First-principles data

PBEsol on HSE06 geometries predicts that a vacancy–F defect pair (V_O–F_O) in zircon (ZrSiO4) (q = -2, S = 1/2, approximate Cs symmetry) has a total fluorine spin population of 0.00 electrons, a total oxygen spin population of 0.26 electrons, a total silicon spin population of 0.19 electrons and a total zirconium spin population of 0.55 electrons.
r2SCAN on HSE06 geometries predicts that a Mn–F defect pair (Mn_Ga–F_N) in GaN (q = +1, S = 5/2, approximate Cs symmetry) has a total fluorine spin population of 0.07 electrons, a total gallium spin population of 0.11 electrons, a total manganese spin population of 4.51 electrons and a total nitrogen spin population of 0.32 electrons.